{"formula": "AlCl₃", "sg": "R3̄", "xc": "r2SCAN+rVV10 shifted to the HSE06 gap", "long-wavelength refractive index": 1.78, "high-frequency dielectric constant": 3.18, "RI at 589 nm": 1.81, "long-wavelength birefringence": 0.030, "optical birefringence at 589 nm": 0.033, "Abbe value": 52, "experimental value": "AlCl3 (C2/m): refractive index 1.56 (at 589 nm)"}
{"formula": "BiV₅O₁₀", "sg": "P1", "xc": "r2SCAN+U shifted to the HSE06 gap", "long-wavelength refractive index": 3.23, "high-frequency dielectric constant": 10.4, "RI at 589 nm": 2.69, "long-wavelength birefringence": 0.255, "optical birefringence at 589 nm": 0.790, "optical absorption edge at 1 μm⁻¹ (direct transitions only) [eV]": 0.95}
{"formula": "K2Cu3P4O12F4", "sg": "P21/c", "xc": "r2SCAN shifted to the HSE06 gap", "long-wavelength refractive index": 1.59, "high-frequency dielectric constant": 2.52, "RI at 589 nm": 1.60, "long-wavelength birefringence": 0.059, "optical birefringence at 589 nm": 0.070, "Abbe value": 43}
{"formula": "CsAl₃P₆O₂₀", "sg": "Aea2", "xc": "r2SCAN shifted to the HSE06 gap", "long-wavelength refractive index": 1.54, "high-frequency dielectric constant": 2.36, "RI at 589 nm": 1.55, "long-wavelength birefringence": 0.011, "optical birefringence at 589 nm": 0.011, "Abbe value": 89}
{"formula": "Na₂CaP₂O₇", "sg": "P1̄", "xc": "r2SCAN shifted to the HSE06 gap", "long-wavelength refractive index": 1.55, "high-frequency dielectric constant": 2.40, "RI at 589 nm": 1.56, "long-wavelength birefringence": 0.011, "optical birefringence at 589 nm": 0.012, "Abbe value": 77}
{"formula": "Na₂S₂O₃", "sg": "P2₁/c", "xc": "r2SCAN shifted to the HSE06 gap", "long-wavelength refractive index": 1.68, "high-frequency dielectric constant": 2.83, "RI at 589 nm": 1.71, "long-wavelength birefringence": 0.093, "optical birefringence at 589 nm": 0.103, "Abbe value": 41}
{"formula": "K2Ni3Se4", "sg": "Fddd", "xc": "r2SCAN shifted to the HSE06 gap", "long-wavelength refractive index": 2.60, "high-frequency dielectric constant": 6.76, "RI at 589 nm": 3.13, "long-wavelength birefringence": 0.081, "optical birefringence at 589 nm": 0.234, "optical absorption edge at 1 μm⁻¹ (direct transitions only) [eV]": 2.11}
{"formula": "C₄H₆N₆O₆", "sg": "P1̄", "xc": "r2SCAN+rVV10 shifted to the HSE06 gap", "long-wavelength refractive index": 1.87, "high-frequency dielectric constant": 3.51, "RI at 589 nm": 1.98, "long-wavelength birefringence": 0.624, "optical birefringence at 589 nm": 0.793, "Abbe value": 8.9}